Within r2SCAN+U, scaled to measurement, orthorhombic Ca1 O4 Si1 Zn1 in Pnma is found to have an energy of Mn²⁺'s emission from r2SCAN+U of 1.91 eV.
tetragonal Al1 As2 Li1 Zn1 in P-4m2 was studied in HSE06, where its volume equals 19.4 Å³ per atom.
LiGdSi2N4 in Pca21 was studied in r2SCAN, where its shear modulus equals 96 GPa and its Young's modulus equals 240 GPa.
rhombohedral Ca1 P1 Te3 in R-3 was studied in r2SCAN+rVV10, where its density equals 4.55 g/cm³ and its cohesive energy equals 3.33 eV/atom.
Within a learned potential, harmonic, on a structure that the potential relaxed and DFT didn't, tetragonal Ag16 Al7 B8 Bi1 Se32 in P-4 (element: Bi) is found to have a lowest optical phonon at Γ (negative if imaginary) by a learned potential of -2 cm⁻¹, a highest phonon at Γ without the LO shift by a learned potential of 603 cm⁻¹, a lowest phonon among the waves that double the cell (negative if imaginary) by a learned potential of -10 cm⁻¹, a most imaginary phonon (negative, or 0 if there is none) by a learned potential of -10 cm⁻¹ and a top of the phonon spectrum by a learned potential of 603 cm⁻¹.
monoclinic Ag7 As1 C32 N24 in Cm (without spin polarization) was studied in r2SCAN+D4, where its formation energy equals 0.53 eV per atom.
orthorhombic H1 N2 O2 P1 Ra2 in P212121 was studied in r2SCAN+D4, where its net magnetic moment equals 0.00 μB per atom.
Ca3Mg2As2Te2 in R-3m was studied in r2SCAN+rVV10, where its density equals 3.93 g/cm³, its energy above competing phases equals 5 meV/atom and its cohesive energy equals 3.86 eV/atom.
Within r2SCAN, Pd3As2 in Ibam is found to have a formation energy of -0.35 eV per atom.
A missing selenium atom (VSe) in orthorhombic Cs1 N1 Se2 W1 in Pbcm was studied in the study of a defect in HSE06 (with r2SCAN+rVV10's lattice and size correction), where its defect's donor level by HSE06, below the conduction-band bottom equals 0.44 eV and its distance of the anion vacancy's deepest level from a band edge, by HSE06 equals 0.44 eV.
Within r2SCAN, orthorhombic O4 Pu2 Sr1 in Pnma is found to have a net magnetic moment of 0.00 μB per atom.
rhombohedral Pt4 Th3 in R-3 was studied in r2SCAN, where its net magnetic moment equals 0.00 μB per atom.
BeAl2SnN4 in Pmn21 was studied in r2SCAN, where its formation energy equals -1.04 eV per atom.
Within r2SCAN, orthorhombic Ca1 Nb2 Se4 in Pbcn is found to have a density of 5.66 g/cm³, an energy above competing phases of 47 meV/atom and a cohesive energy of 4.94 eV/atom.
Within r2SCAN+U, orthorhombic Co3 Ge5 O20 Sb2 in Cmm2 is found to have a net magnetic moment of 0.00 μB per atom.
Os2TaAl in Fm-3m was studied in r2SCAN, where its density equals 16.49 g/cm³, its energy above competing phases equals -185 meV/atom and its cohesive energy equals 7.60 eV/atom.